crystal, space group, system, theory, result
beta-SnTe, -, "neutral Va_{Sn} center, supercell size: 32 atoms", DFT (PBE), calculated gap between filled and empty levels 0.000 eV
ordered AlAs0.25Sb0.75(11-20) surface, "R3m, #160", 6.4 Å thick, DFT (PBEsol), electron affinity 4.81 eV